First-principles data

elementary step SiF2I2* → SiFI2* + F* at the Ni/Si-terminated (111) surface of NiSi | RPBE//rev-vdW-DF2 (remark: only an estimate, as no saddle converged; the reactant is unbound in this method, so this means little) | E_TS − E_IS, with the adsorbed reactant as initial state 1.22 eV
gas-phase dissociative ionization e⁻ + SiMe2(NEtMe) → SiMe(NEtMe)⁺ + CH3 + 2 e⁻ | r²SCAN-D4//ωB97X-D3(BJ) (remark: not checked against measurements) | thermodynamic threshold energy at 0 K 9.28 eV
Zn-Hf co-doped wurtzite AlN with 8.33% Zn and 8.33% Hf on the cation sites, (0001) film, ε_xx = ε_yy = 0%, single SQS cell (Al40Zn4Hf4N48), single ferroelectric domain | PBEsol (remark: the same calculation in r2SCAN+rVV10 missed its lab check) | out-of-plane d33,f of a substrate-clamped film 6.24 pm/V
low quartz (SiO2), nearest-neighbor F(O)–V(O) pair, charge 0, spin 1/2, about C1 symmetry, nucleus: O with 2 Si at 1.61 to 1.62 Å, 3.41 Å from the atom with the most spin | r²SCAN on HSE06 geometries (remark: in a test radical the isotropic part was over 25% off the all-electron value) | isotropic ¹⁷O HFCC -35.5 MHz | ¹⁷O anisotropic hfi parameter (A∥ − a)/2 -2.56 MHz